product complex for the gas-phase protonolysis reaction WH2Cl4 + H2 → WH3Cl3 + HCl, spin-zero state; ωB97X-V; W-Cl internuclear distance for the bond broken in going from reactants to products: 3.90 Å; Mayer bond order of the reaction's scissile W–Cl bond: 0.06; H···H separation for the bond broken by the reaction: 3.23 Å; Mayer BO for the H-H bond that undergoes cleavage: 0.00; tungsten–hydrogen distance for the bond that the reaction forms: 1.66 Å; W–H Mayer BO (bond made in the reaction): 0.90